DFT results

At the DD-PBE0 on HSE06 geometries level, the Si_Hf-O_i complex in o-HfO2 in Pca21 (charge +1, spin 1/2, about C1 symmetry, nucleus: Hf with 7 O at 2.02 to 2.26 Å, 3.11 Å from the atom with the most spin) (remark: the electron may be partly the host's own; the isotropic part lacks core polarization) shows an A_iso(¹⁷⁷Hf) of 15.8 MHz and a dipolar ¹⁷⁷Hf hyperfine coupling constant T (A∥ = a_iso + 2T) of 4.61 MHz.

According to DD-PBE0 on HSE06 geometries, C on O's site next to Mg on Hf's site in HfZrO4 in Pc (polar orthorhombic phase, Hf and Zr in alternate (001) planes, charge -1, spin 1/2, on the O site with 2 Hf and 1 Zr at a mean 2.11 Å, about C1 symmetry, nucleus: Hf with 6 O at 2.10 to 2.38 Å and 1 C at 2.21 Å, 2.21 Å from the atom with the most spin) (remark: the isotropic part lacks core polarization) has an A_iso(¹⁷⁷Hf) of 102 MHz and a dipolar ¹⁷⁷Hf hyperfine coupling constant T (A∥ = a_iso + 2T) of 8.35 MHz.